We ran r2SCAN+rVV10 on BaCaAg$_{2}$As$_{2}$ (barium calcium silver arsenide) [P$\bar{3}$m1] and found that its compression modulus is 58 GPa.